Simulation summary

Compound	Space group	Case	Method	Result
AuCuSn2	#44	(010)-oriented surface, 16.0 Å thick film	PBE	density of states within about 0.2 eV of the Fermi energy 0.463 states/eV per atom
Sr2VO4	-	(001)-cut slab, ~13 Å thick, outermost Sr replaced by Ca	r2SCAN	density of states within about 0.2 eV of the Fermi energy 0.411 states/eV per atom; electron spin polarization in an energy window around E_F 92.82 %; largest local magnetic moment (spin contribution) 0.749 μ_B
Fe2B	I4/mcm	(101) surface, 6.4 Å film	r2SCAN	density of states within about 0.2 eV of the Fermi energy 0.416 states/eV per atom; electron spin polarization in an energy window around E_F -18.54 %; largest local magnetic moment (spin contribution) 2.694 μ_B
ordered W0.5Mo0.5Si2	#12	(100)-oriented surface, 15.8 Å thick film	WC	density of states within about 0.2 eV of the Fermi energy 0.318 states/eV per atom
Lu	#194	-	WC	density of states within about 0.2 eV of the Fermi energy 1.732 states/eV per atom; average Fermi velocity 2.963 10⁵ m/s
ordered NiS0.5Se0.5	#99	2D sheet, 1L	rev-vdW-DF2	density of states within about 0.2 eV of the Fermi energy 1.274 states/eV per atom
TiSi	#65	(010)-oriented surface, 10.5 Å thick film	revPBE	density of states within about 0.2 eV of the Fermi energy 0.711 states/eV per atom
SnBi	#119	(100)-oriented surface, 12.4 Å thick film	LDA	density of states within about 0.2 eV of the Fermi energy 0.491 states/eV per atom